Task: estimate the HSE12 result for cubic HfMoZn₄ (F-43m).
Answer: calculated band gap 0.00 eV

Task: estimate the DFT-HSE06 result for orthorhombic CsRbNa₂ZrTiO₆ (Amm2).
Answer: formation energy -2.53 eV per atom

Task: estimate the DFT-PBEsol result for orthorhombic CdBe₄S₂Se₃ (Imm2).
Answer: static dielectric constant 8.9

Task: estimate the r2SCANh result for trigonal MgHgZnSe₃ (P3m1).
Answer: volume 26.0 Å³ per atom

Task: estimate the HSE06+BSE result for M'-type yttrium orthotantalate ((010) plane strained biaxially by -1.5%, remaining dimensions unchanged).
Answer: binding energy of the lowest direct exciton 1.087 eV, energy of the lowest bright exciton 5.503 eV and refractive index at 589 nm with excitons 2.193

Q: What does DFT-HSE06 give for tetragonal Na₂CdSnS₄ (I-4)?
A: The calculated band gap is 3.02 eV.

Task: estimate the DFT-PBEsol result for cubic Hf₄GeSn₃ (P-43m).
Answer: lowest optical phonon at the zone centre (negative if imaginary) -32.65 cm⁻¹

Task: estimate the DFT-PBEsol result for Ba4SeTe3 (Cmmm).
Answer: volume 40.1 Å³ per atom